Computed values

| crystal | case | theory | remark | avg. effective CN of Ba | avg. bond length (Ba) [Å] | average Bader charge of Ba [e] | shortest Ba–V_O distance [Å] | mean per-bond change in bond vector at large distances from the dopants [Å] |
|---|---|---|---|---|---|---|---|---|
| 6-cation-layer unsupported (101) slab of anatase TiO2 (space group I41/amd) | 2×1 cell, bare, doped with 1 Ba for Ti and 1 O vacancy per 39 Å² cell, dopants in the outermost cation layer | r²SCAN+rVV10 | not checked against measurements | 5.0 | 2.679 | 1.66 | 0.26 | 0.01 |